Simulation summary

Within HSE06 on r2SCAN geometries, In2O3 (Ia-3) at a substitutional Nb doping level of 1.9×10²¹/cm³ (6.25% of In positions) (charge-neutral periodic doping, site bonded to 6 oxygen atoms, cell fixed to the undoped r2SCAN lattice, dopant site symmetry 2, no spin-orbit interaction) (remark: not checked against measurements; another form is close in energy, and other methods may prefer it; unreliable, as the coarse k-mesh may polarize the carriers falsely) is found to have an Ev(minority spin) − Ev(majority spin) of 0.013 eV and an exchange splitting of the conduction band minimum (minority minus majority spin) of -0.121 eV.
Within HSE06 on r2SCAN geometries, InGaZnO4:Ce (R3m, 11.1% substitution on the Zn site, [Ce] = 1.4×10²¹ cm⁻³) (gallium and zinc occupying different crystal layers, neutral dopant superlattice, r2SCAN cell parameters of the undoped host, SOC excluded) (remark: not checked against measurements; unreliable, as the coarse k-mesh may polarize the carriers falsely) is found to have an Ev(minority spin) − Ev(majority spin) of 0.001 eV and an exchange splitting of the conduction band minimum (minority minus majority spin) of -0.001 eV.